rev-vdW-DF2//r²SCAN+rVV10 gives the reaction O-[C3H9Si]* + Ru(EtCp)2 → O-Ru(EtCp)* + [C3H9Si]EtCp (Ru(EtCp)2 = bis(ethylcyclopentadienyl)ruthenium) at a full inhibitor layer of (dimethylamino)trimethylsilane (bound by SiMe3(NMe2) + H* → SiC3H9* + C2H7N; 2.7 per nm²), less one molecule per cell, on amorphous Al2O3 surface bearing 7.2 OH groups per nm² (1.11 nm² cell) (remark: not checked against measurements; one patch of a glass that a learned potential made; the slab has a lower form) a transition-state energy relative to the separated reactants of 2.73 eV, an activation energy from the adsorbed state of 3.57 eV, an adsorbed-product state energy with respect to the isolated reactants of 2.47 eV and a reaction energy from the separated reactants to the separated products of 3.31 eV.